{"compound": "Zr4Ni3Pd", "space_group": "Pmm2", "method": "r²SCAN", "shortest Ni–Ni bond length [Å]": 2.65, "Zr–Ni nearest-neighbor distance [Å]": 2.69, "Zr–Pd nearest-neighbor distance [Å]": 2.71}